Simulation summary

Q: What does r²SCAN give for IrPt (P4/nmm, no. 129)?
A: The free-carrier plasma energy without interband screening is 7.59 eV, the minimum Drude plasma frequency over polarization directions is 6.65 eV, the plasmonic figure of merit −ε′/ε″ at 633 nm is 0.98, the total solar absorptance of an opaque surface is 19 %, the visible light transmission (VLT) through a 10 nm film is 12 % and the width of the photon-energy range with hyperbolic dispersion is 0.00 eV.

Q: What does r²SCAN give for Co₃Si₂Y (P6/mmm, no. 191)?
A: The free-carrier plasma energy without interband screening is 4.40 eV, the minimum Drude plasma frequency over polarization directions is 2.61 eV, the lowest plasmon excitation energy is 18.75 eV, the plasmonic figure of merit −ε′/ε″ at 633 nm is 0.22, the total solar absorptance of an opaque surface is 43 % and the visible light transmission (VLT) through a 10 nm film is 36 %.

Task: estimate the r²SCAN result for Ag₅Mg₁₂Sr₂ (R3̄m, no. 166).
Answer: free-carrier plasma energy without interband screening 4.15 eV, minimum Drude plasma frequency over polarization directions 3.96 eV, lowest plasmon excitation energy 9.16 eV, plasmonic figure of merit −ε′/ε″ at 633 nm 1.1, total solar absorptance of an opaque surface 22 % and visible light transmission (VLT) through a 10 nm film 32 %

Q: What does r²SCAN give for CuGa₂Pd₉ (P4/mmm, no. 123)?
A: The free-carrier plasma energy without interband screening is 3.96 eV, the minimum Drude plasma frequency over polarization directions is 3.84 eV, the plasmonic figure of merit −ε′/ε″ at 633 nm is 0.49, the total solar absorptance of an opaque surface is 32 %, the visible light transmission (VLT) through a 10 nm film is 23 % and the width of the photon-energy range with hyperbolic dispersion is 0.00 eV.

Q: What does r²SCAN give for CaMg₄Si₃ (P4/mmm, no. 123)?
A: The free-carrier plasma energy without interband screening is 1.99 eV, the minimum Drude plasma frequency over polarization directions is 1.77 eV, the lowest plasmon excitation energy is 13.52 eV, the total solar absorptance of an opaque surface is 56 %, the visible light transmission (VLT) through a 10 nm film is 20 % and the width of the photon-energy range with hyperbolic dispersion is 0.01 eV.

Q: What does r²SCAN give for FeNi₃ (R3̄m, no. 166)?
A: The free-carrier plasma energy without interband screening is 6.85 eV, the minimum Drude plasma frequency over polarization directions is 5.94 eV, the lowest plasmon excitation energy is 11.58 eV, the plasmonic figure of merit −ε′/ε″ at 633 nm is 0.41, the total solar absorptance of an opaque surface is 30 % and the visible light transmission (VLT) through a 10 nm film is 18 %.

Task: estimate the r²SCAN result for Cu₂RhS₂Se (C2/m, no. 12).
Answer: free-carrier plasma energy without interband screening 1.78 eV, minimum Drude plasma frequency over polarization directions 0.83 eV, lowest plasmon excitation energy 19.83 eV, total solar absorptance of an opaque surface 55 %, visible light transmission (VLT) through a 10 nm film 34 % and width of the photon-energy range with hyperbolic dispersion 0.00 eV

Q: What does r²SCAN give for BIr₂MgRh (P4/mmm, no. 123)?
A: The free-carrier plasma energy without interband screening is 4.66 eV, the minimum Drude plasma frequency over polarization directions is 4.61 eV, the lowest plasmon excitation energy is 16.16 eV, the total solar absorptance of an opaque surface is 45 %, the visible light transmission (VLT) through a 10 nm film is 18 % and the width of the photon-energy range with hyperbolic dispersion is 0.00 eV.